Calculated properties

According to TM, B2PSb (P-4m2) has a heat of formation of 0.11 eV/atom.
According to DFT-PBEsol, Tl2SnTe (I-42d) has a shear modulus (VRH average) of 10.64 GPa, a polycrystalline Young's modulus (Hill) of 28.48 GPa, a c11 of 37.02 GPa, a c12 of 25.40 GPa, a c13 of 24.93 GPa and a c33 of 39.70 GPa.
At the r2SCAN-L level, Au2In2PbSb (R3m) shows a DOS within ~0.2 eV of E_F of 0.386 states/eV per atom.
At the SG4 level, Cs3RbNa2As2 (P3m1) (in the Cs3RbNa2P2 lattice) shows a minimum optical phonon frequency ω_min at the Γ point (imaginary modes negative) of 28.05 1/cm.
At the DFT-r2SCAN level, In2AlAsSb2 (P3m1) ((0001) biaxial strain, ε = +1%) shows a volume per atom of 31.4 Å3/atom.
At the DFT-HSE06 level, InGaTe2 (P4/mmm) (at 3 GPa) shows a DOS within ~0.2 eV of E_F of 0.366 states/eV per atom.
At the DFT-PBEsol level, TiNi2 (Fd-3m) shows a volume per atom of 12.1 Å3/atom.
At the HISS level, MgCd3S2Se2 (R3m) shows a theoretical band gap E_g of 1.34 eV.